First-principles data

According to r2SCAN, Pt10CuAg (Cm) has a crystallographic density Dx of 19.23 g cm⁻³, an average nearest-neighbor distance of 2.714 Å, an a-axis length of 5.455 Å, a cell length b of 9.346 Å, a lattice parameter c of 7.319 Å and an angle between the a and c axes of the conventional cell of 100.8 degrees.
At the PBEsol level, HgAuLi3Hf (P3m1) shows a crystallographic density Dx of 9.195 g cm⁻³, an average nearest-neighbor distance of 2.734 Å, an a-axis length of 4.662 Å, a lattice parameter c of 5.726 Å, an average distance from Au to its 10 nearest neighbors of 2.899 Å and an average distance from Li to its 10 nearest neighbors of 2.974 Å.
At the r2SCAN level, Cd6Sn2S4Te3Se (Fmm2) shows a crystallographic density Dx of 6.348 g cm⁻³, an average nearest-neighbor distance of 2.790 Å, an a-axis length of 8.213 Å, a cell length b of 11.59 Å, a lattice parameter c of 16.52 Å and an average distance from Se to its 6 nearest neighbors of 2.939 Å.
According to PBEsol, La5Si2O12 (C2/m) has a crystallographic density Dx of 5.853 g cm⁻³, an average nearest-neighbor distance of 2.075 Å, an a-axis length of 12.58 Å, a cell length b of 5.777 Å, a lattice parameter c of 7.706 Å and an angle between the a and c axes of the conventional cell of 107.2 degrees.
According to r2SCAN, PbPtHf2 (P4/mmm) has a crystallographic density Dx of 15.80 g cm⁻³, an average nearest-neighbor distance of 3.036 Å, an average distance from Hf to its 12 nearest neighbors of 3.044 Å and an average distance from Pt to its 12 nearest neighbors of 3.044 Å.
According to HSE06, Cd2Cu4SiGeSe4Te4 (P1) has a crystallographic density Dx of 5.676 g cm⁻³, an average nearest-neighbor distance of 2.468 Å, an a-axis length of 7.093 Å, a cell length b of 7.193 Å, a lattice parameter c of 8.454 Å and an average distance from Si to its 4 nearest neighbors of 2.422 Å.
According to r2SCAN+D3(BJ), Ga4TeSe2S (Pm) (remark: doubtful) has a crystallographic density Dx of 4.861 g cm⁻³.
According to HSE06, ordered Cd0.6Zn0.4Te (Cm) has a crystallographic density Dx of 5.621 g cm⁻³, an average nearest-neighbor distance of 2.734 Å, an a-axis length of 14.97 Å, a cell length b of 4.511 Å, a lattice parameter c of 11.09 Å and an angle between the a and c axes of the conventional cell of 119.2 degrees.